formula, space group, system, method, remark, result
TiSn3S7Se, R3m, "neutral S vacancy (site 2 of 3), 24-atom cell", MS2, -, computed widest gap near the Fermi level 0.206 eV; computed gap between filled and empty levels 0.206 eV
GaSrZn3, "I4mm, #107", -, r2SCAN, -, lattice constant a 4.351 Å; lattice constant c 10.60 Å
AsP, "P3m1, #156", "2D sheet, 1 layer", HISS, doubtful: this k-mesh is coarse for a metal, ionization energy 6.8 eV
CdGeO4Zn, "Cmcm, #63", "mercury substitutional on cadmium, 1 in 4", HSE06, -, lattice constant a 6.077 Å; lattice constant b 9.244 Å; lattice constant c 6.326 Å; mean distance from the doped site to its 6 nearest neighbours 2.358 Å; change in volume per atom 1.106 %
LaYPd6, P4/mmm, "neutral Pd vacancy (next to 8 Pd and 4 Y), 32-atom cell, from the pure elements", PBEsol, doubtful, defect formation energy 1.8 eV
NiPd3Si4, "Pm, #6", "neutral nickel vacancy, 32-atom cell, from the pure elements", rev-vdW-DF2, doubtful: it includes the strain energy of another functional's geometry, defect formation energy 1.8 eV
Nb2PdSeTe5, "Cm, #8", -, HSE06, doubtful: it includes the strain energy of another functional's geometry, energy of mixing from PdNb2Se6 and PdNb2Te6 in the C2/m structure 5.559 meV/atom
Ca3Zn2Ga9, C2/m, "Ta substituting for Ca (12-fold site), 1 in 6", HSE06, -, density of states within about 0.4 eV of the Fermi level 0.271 states/eV per atom
Ag5Sc4Zr(110) surface, "P4/mmm, #123", 4.7 Å film, r2SCAN, -, density of states within about 0.2 eV of the Fermi level 1.371 states/eV per atom
CaPd6Sn6, "C2/m, #12", -, r2SCAN, -, lattice constant a 10.56 Å; lattice constant b 9.889 Å; lattice constant c 5.742 Å
As4BiLa5(110) surface, "I4/mmm, #139", 6.2 Å film, PBEsol, -, surface energy 0.6 J/m2
IrRh4, -, "(110)-oriented film, about 8 Å thick ({210} on the underlying cubic axes)", HSE12s, -, density of states within about 0.2 eV of the Fermi level 1.104 states/eV per atom
Ir2RuW3, "P4/mmm, #123", -, HSE06, doubtful: it includes the strain energy of another functional's geometry, energy of formation -0.2 eV/atom
ScY2Zn(110) surface, "P4mm, #99", 12.1 Å film, PBEsol, -, surface energy 1.1 J/m2
AlN6Sc4Y, "Pm, #6", "neutral yttrium antisite on the scandium site (site 1 of 4), 24-atom cell, from the pure elements", vdW-DF3-opt1, doubtful: it includes the strain energy of another functional's geometry, defect formation energy 1.2 eV
CuP4(010) surface, "P21/c, #14", 4.8 Å film, HISS, -, computed band gap 0.0 eV
Al6Ge5, R-3c, "Ru substituting for Al, 1 in 24", r2SCAN+D3(BJ)+SOC, doubtful: it includes the strain energy of another functional's geometry, substitution energy 1.2 eV
In4SbTe3(100) surface, "I4/mmm, #139", 12.3 Å film, LDA, doubtful: it includes the strain energy of another functional's geometry, surface energy 0.4 J/m2
In6Ir4Sr(001) surface, "I-42m, #121", 10.0 Å film, PET-OMat-S (machine-learned potential), -, surface energy 1.1 J/m2
Ca2Pt4Si3Sn, "P-4m2, #115", "neutral calcium vacancy, 30-atom cell, from the pure elements", r2SCAN, -, defect formation energy 3.6 eV
Ti3Ru4Zn, R-3m, "(11-20) surface, 4.3 Å film", HSE06, -, computed band gap 0.0 eV
C7Hf8NZr2, "Pm, #6", middle pair, PBEsol, doubtful, interaction energy of the pair (negative for attraction) 0.029 eV
Ag2SSnTe2, "Cmc21, #36", -, PBEsol, -, shear modulus (Hill average) 12.95 GPa; Young's modulus (Hill average) 35.66 GPa; Poisson's ratio (Hill average) 0.377; longitudinal speed of sound in a polycrystal 3.329 km/s; transverse speed of sound in a polycrystal 1.479 km/s; elastic Debye temperature 161.6 K
Ag2SnY2(100) surface, "P4/mbm, #127", 3.8 Å film, PBEsol, -, surface energy 1.1 J/m2